PBEsol on HSE06 geometries run on A-La2O3, Y(La)–Y(La) pair, charge +1, spin 1/2, about Cs symmetry, nucleus: La with 7 O at 2.33 to 2.93 Å, 2.93 Å from the atom with the most spin (remark: the isotropic part lacks core polarization) finished: isotropic ¹³⁹La hyperfine coupling a = -2.23 MHz, axial ¹³⁹La hyperfine coupling b (A∥ = a + 2b) = 3.18 MHz